Calculated properties

| formula | symmetry | theory | calculated minimum direct band gap [eV] |
|---|---|---|---|
| tetragonal MgTiNi2Bi2 | I-42d | HSE | 0.47 |
| CeS2 | Fm-3m | r²SCAN | 1.09 |